First-principles data

Calculations on Nb2Rb5S4Br9 (space group Immm, #71) with HSE06 yield a calculated Eg^dir of 2.71 eV and a calculated band gap in the presence of spin-orbit coupling of 2.70 eV.
Calculations on antimony trichloride difluoride (SbCl3F2) (space group I4, #79) with r²SCAN+rVV10 yield a calculated Eg^dir of 2.29 eV and a calculated band gap in the presence of spin-orbit coupling of 2.28 eV.